compound  space group  theory  result
Rb6HgS4  #186  r2SCAN+rVV10  ΔHf -1.16 eV per atom
Rb4FeS4  #137  HSE  theoretical lowest direct bandgap 0.81 eV
Ba2CdO2I2  #12  r2SCAN+rVV10  average Bader volume per Ba atom 26.5 Å3; average Bader volume per Cd atom 19.4 Å3; average Bader volume per O atom 16.5 Å3; average Bader volume per I atom 46.1 Å3
MgAgAu4  #12  r²SCAN  optical dielectric constant (real part, 633 nm) -16; imaginary part of the dielectric function at 633 nm 7.1
ZnGaAlTe4  #82  r2SCAN shifted to the HSE06 gap + SOC  index of refraction at 589 nm for light polarized perpendicular to the c-axis 3.24; real part of the refractive index for E ∥ c at 589 nm 3.32
Sc2Rh5InB2  P4/mbm  r²SCAN  L* 76; CIELAB a* (+ red, − green) -1; b* value 7; C* (CIELAB color) 7
Mg8Pd2In  #12  r²SCAN  width of the hyperbolic frequency range 0.00 eV; absorptive part ε2 of the interband dielectric function averaged from 800 to 2500 nm 56
Tl3AgMn2Br9  #164  HSE  theoretical Eg (one spin channel) 4.46 eV